Simulation summary

r2SCAN run on HfZrPd2Ag2In2 (P-4m2) finished: resistivity times mean free path along worst axis = 18.1 ×10⁻¹⁶ Ω m²
r2SCAN run on TiFe6Al (P4/mmm) finished: resistivity times mean free path along worst axis = 24.4 ×10⁻¹⁶ Ω m², spin polarisation of current = 21 %
r2SCAN run on Hf2MoAg (P4/mmm) finished: resistivity times mean free path along worst axis = 11.3 ×10⁻¹⁶ Ω m²
r2SCAN run on SrMg2PtZn (I4mm) finished: resistivity times mean free path along worst axis = 16.3 ×10⁻¹⁶ Ω m²
r2SCAN run on La3Co4 (Immm) finished: resistivity times mean free path along worst axis = 160 ×10⁻¹⁶ Ω m²
r2SCAN run on Ca2MgN (R-3m) finished: resistivity times mean free path along worst axis = 357 ×10⁻¹⁶ Ω m²
r2SCAN run on LaMg3Si2 (C2/m) finished: resistivity times mean free path along worst axis = 101 ×10⁻¹⁶ Ω m²
r2SCAN run on NbV2Ru3 (P4/mmm) finished: resistivity times mean free path along worst axis = 36.0 ×10⁻¹⁶ Ω m²
r2SCAN run on Sm2Re3Si5 (P4/mnc) finished: resistivity times mean free path along worst axis = 89.3 ×10⁻¹⁶ Ω m²
r2SCAN run on CaFeRuSi2 (I-4m2) finished: resistivity times mean free path along worst axis = 24.1 ×10⁻¹⁶ Ω m², spin polarisation of current = 31 %
r2SCAN run on La2Zn3In2 (C2/m) finished: resistivity times mean free path along worst axis = 22.1 ×10⁻¹⁶ Ω m²
r2SCAN run on GdNi2Sn2 (P4/nmm) finished: resistivity times mean free path along worst axis = 17.6 ×10⁻¹⁶ Ω m²
r2SCAN run on Zr2Fe2Rh2GaAl (P-4m2) finished: resistivity times mean free path along worst axis = 25.6 ×10⁻¹⁶ Ω m²
r²SCAN+rVV10 run on Y4ZnSe2 (C2/m) finished: resistivity times mean free path along worst axis = 35.3 ×10⁻¹⁶ Ω m²
r2SCAN run on ScMg2Pt2 (Pmmn) finished: resistivity times mean free path along worst axis = 19.7 ×10⁻¹⁶ Ω m²
r2SCAN run on Hf4C2BiTe (P-6m2) finished: resistivity times mean free path along worst axis = 46.4 ×10⁻¹⁶ Ω m²